Within r2SCAN, RhZnSn4 (I4/mcm) is found to have an average Rh Bader charge of -0.83 e, an average Zn Bader charge of 0.20 e and an average Sn Bader charge of 0.16 e.
Within r²SCAN+U, ZnNiTiO4 (P4122) is found to have an average Zn Bader charge of 1.36 e, an average Ni Bader charge of 1.31 e, an average Ti Bader charge of 2.38 e and an average O Bader charge of -1.26 e.
La3Au2Ga9 (Immm) was studied in r2SCAN, where its average La Bader charge equals 1.43 e, its average Au Bader charge equals -1.06 e and its average Ga Bader charge equals -0.24 e.
Y3ScCSb2 (Immm) was studied in r2SCAN, where its average Y Bader charge equals 1.62 e, its average Sc Bader charge equals 1.50 e, its average C Bader charge equals -2.29 e and its average Sb Bader charge equals -2.04 e.
Within r2SCAN, La3MgZn2 (P4/mmm) is found to have an average La Bader charge of 0.96 e, an average Mg Bader charge of -0.46 e and an average Zn Bader charge of -1.21 e.
Within r2SCAN, Ba2MgRh2 (Immm) is found to have an average Ba Bader charge of 1.03 e, an average Mg Bader charge of 1.32 e and an average Rh Bader charge of -1.69 e.
Within r²SCAN+U, KSr2NpCl8 (P2/m) is found to have an average K Bader charge of 0.87 e, an average Sr Bader charge of 1.65 e, an average Np Bader charge of 2.14 e and an average Cl Bader charge of -0.79 e.
Mg3Rh2Ag2 (Cmmm) was studied in r2SCAN, where its average Mg Bader charge equals 1.58 e, its average Rh Bader charge equals -1.79 e and its average Ag Bader charge equals -0.57 e.